Computed values

RbLuMgF6 [F-43m] by r²SCAN+rVV10 -> magnetic moment per atom 0.00 μB per atom
Tl3MnFeSe4 [C2] by r2SCAN -> magnetic moment per atom 0.00 μB per atom